Within mBJ, Ca4TiN4 [P-1] is found to have a theoretical TB-mBJ direct–fundamental bandgap difference ΔEg of 0.00 eV.

BaTi2Ir2 [I4/mmm] was studied in r2SCAN, where its calculated density equals 9.65 g/cc, its energy relative to competing phases equals 150 meV atom⁻¹, its cohesive energy equals 5.75 eV per atom and its density of states at the Fermi energy equals 0.88 per eV per atom.

LaPt3Zn2 [P6/mmm] was studied in r2SCAN, where its E_form equals -0.93 eV per atom.

Within r²SCAN+rVV10, a (0001)-oriented surface of HgBiAs [P3m1] is found to have a surface energy σ of 0.44 J/m2.

4H-niobium diselenide [P-6m2] was studied in r²SCAN+rVV10 (remark: the magnetic order is undecided), where its largest atomic magnetic moment equals 0.55 μ_B, its magnetisation μ0M equals 0.15 T, its Fermi-level spin polarization magnitude equals 64 % and its E(lowest non-FM order) − E(FM) equals 1 meV per magnetic atom.

Within r2SCAN, a neutral missing Nb atom in zeta-niobium(V) oxide (Nb-rich limit) is found to have a ΔEf of 13.83 eV.

gamma-Fe2WO6 was studied in a search for hops corrected in HSE06 (with a learned potential, which alone relaxed some or all structures), where its HSE06 hydrogen interstitial migration energy for three-dimensional diffusion equals 1.284 eV.

Within r²SCAN+rVV10, Ba4In2Te2Se5 [Pnma] is found to have a magnetic moment per atom of 0.00 μB per atom.

Within r2SCAN, a (11-20)-oriented surface of PtIn [P63/mmc] is found to have a surface energy σ of 1.14 J/m2.

TiFePt2 [I4/mmm] was studied in r2SCAN, where its calculated density equals 14.19 g/cc, its energy relative to competing phases equals -22 meV atom⁻¹, its cohesive energy equals 5.95 eV per atom and its density of states at the Fermi energy equals 0.53 per eV per atom.

Y3SbTe2 [Immm] was studied in r²SCAN+rVV10, where its bulk modulus B equals 66 GPa.

A (010)-oriented surface of Ca2LaHg3 [Cmmm] was studied in r2SCAN, where its Ead (intact NH3, r2SCAN) equals -0.78 eV.

Within HSE06, AgCdAlTe3 [Cc] is found to have a theoretical electronic band gap of 1.62 eV.

A (001)-oriented surface of ScB4 [P4/mbm] was studied in r2SCAN, where its surface energy σ equals 2.03 J/m2.

InSiSe3 [P-31m] was studied in HSE06+D3, where its average volume per atom equals 23.6 A^3/atom.

A neutral O vacancy in BaSrNiWO6 [F-43m] was studied in r²SCAN+U, where its net moment change per monovacancy (ΔM_vac) equals 2 μ_B.